DFT results

| crystal | theory | remark | log10 of the rate constant of the forward reaction in s⁻¹ at 200 °C | log10 of the rate constant of the forward reaction in s⁻¹ at 300 °C | log10 of the rate constant of the forward reaction in s⁻¹ at 400 °C | log10 of the reverse rate coefficient in s⁻¹ per surface site at 300 °C, for unit coverages of the reacting species |
|---|---|---|---|---|---|---|
| reaction Cu(Cp)* → Cu(cyclo[CCHCHCHCH])* + H* on Al/Cu-terminated θ-CuAl2(101) | harmonic transition-state theory on rev-vdW-DF2 | this method missed its lab check on barriers | -0.8 | 1.7 | 3.4 | 5.4 |